{"compound": "Be3HgS2Se2", "space_group": "Fmm2", "method": "optPBE-vdW", "aggregate compressional wave velocity V_P [km/s]": 4.962, "isotropic aggregate V_S [km/s]": 2.784, "elastic-constant Debye temperature T_D [K]": 347.1}
{"compound": "MoAlB4", "space_group": "P6/mmm", "system": "ε_[1-100] = -1.6%, uniaxial", "method": "HSE06", "average DOS within approximately ±0.2 eV of the Fermi level [states/eV per atom]": 0.265, "strain energy E_s [meV per atom]": 3.575, "longitudinal stress in uniaxial tension (+) or compression (−) [GPa]": -8.496}
{"compound": "ScZrInGa", "space_group": "P4mm", "method": "r2SCAN", "average DOS within approximately ±0.2 eV of the Fermi level [states/eV per atom]": 0.898, "direction-averaged Drude plasma frequency [eV]": 3.950, "ab-plane unscreened plasma frequency [eV]": 4.420, "Drude plasma frequency for light polarized along c [eV]": 2.781, "ρ_0λ averaged over transport directions [10⁻¹⁶ Ω m²]": 13.58, "ρλ perpendicular to the c-axis [10⁻¹⁶ Ω m²]": 11.01}
{"compound": "Hf2Nb2CN2", "space_group": "Imm2", "method": "r2SCAN+SOC", "calculated band gap [eV]": 0.00}
{"compound": "Ti3In", "space_group": "I4/mmm", "system": "-1% uniaxial strain along [001]", "method": "LDA (VWN)", "average DOS within approximately ±0.2 eV of the Fermi level [states/eV per atom]": 1.020, "average v_F [10⁵ m/s]": 2.288}
{"compound": "HgZn2Se3", "space_group": "Cc", "method": "BEEF-vdW", "conduction-band effective mass [m₀]": 0.03}
{"compound": "PtPd3", "space_group": "Pmm2", "method": "PET-OMAD-S (machine-learned potential)", "formation energy per atom [eV atom⁻¹]": 0.01}
{"compound": "Mn3Co4Pb", "space_group": "I4/mmm", "method": "r2SCAN", "remark": "without LO-TO splitting", "highest phonon wavenumber at q = 0 (without LO–TO splitting) [cm⁻¹]": 283}
{"compound": "TiSiC2", "space_group": "Pmn2_1", "method": "PBEsol", "volume [Å3/atom]": 11.6}
{"compound": "Mg2SO", "space_group": "Cmmm", "system": "+3.6% shear strain between [010] and [100]", "method": "HSE06", "calculated band gap [eV]": 3.33}
{"compound": "Ti4C2PS", "space_group": "P-6m2", "method": "HSEsol", "calculated band gap [eV]": 0.00}
{"compound": "AgZnVSO3", "space_group": "P1", "method": "TASK", "remark": "doubtful", "harmonic average of the effective mass of holes over crystal directions [m₀]": 1.550}